Computed values

When Hg2Pt3O8 [R-3m] (temperature: 300) is calculated with Boltzmann equation in r²SCAN, the average κ_L at 300 K (BTE, r2SCAN) is 9.25 W/m-K, the r2SCAN phonon thermal conductivity κ_ph in the direction of poorest heat conduction at 300 K is 4.28 W/m-K, the maximum-to-minimum directional phonon thermal conductivity ratio at 300 K from the r²SCAN functional is 2.7, the r2SCAN average phonon linewidth-to-frequency ratio at 300 K is 0.9 % and the coherence fraction κ_C/(κ_P + κ_C) at 300 K from r2SCAN BTE calculations is 4 %.

We ran r²SCAN+U on F3 Li3 Mn1 O1 [Pmmn] and found that its V/N is 10.3 Å3/atom.

When Cu1 Ni2 Si6 Tb1 [Cmcm] (element: Ni) is calculated with r²SCAN, with a core hole, the mean E_B(Ni 2p3/2) with the core hole included is 854.29 eV and the range of Ni 2p3/2 core-level binding energies across sites is 0.12 eV.

When C1 N1 Ta3 [P6₃mc] is calculated with DFT-r2SCAN, the formation energy is -0.85 eV/atom.